Simulation summary

HSE06 run on Al_Si in an amorphous-SiO₂ stack between TaN(001) electrodes carrying 4.0×10¹⁴ additional O per cm², 2.4 Å from the outermost electrode plane at interface 1, site bonded to 4 O, 8.0×10¹³ cm⁻² (remark: one site in one model; the defect moves or rebonds away from this site; includes another atom's leaving its site) finished: ΔN_Bader of the electrode due to the defect (positive for electrons gained) = -0.26, Q_Bader(Al) = 2.60 e
r2SCAN run on La on Hf's site in a stack of amorphous HfO2 and amorphous SiO2 between TiN(001) electrodes with 1.7 more O per nm², z = 2.9 Å from the electrode's outer plane, interface 1 (with amorphous HfO₂), 1 N + 6 O coordination, 8.6×10¹³ cm⁻² (remark: one site in one model) finished: ΔN_Bader of the electrode due to the defect (positive for electrons gained) = -0.48, minimum bond length at the La atom (La–O bond) = 2.19 Å, Q_Bader(La) = 2.09 e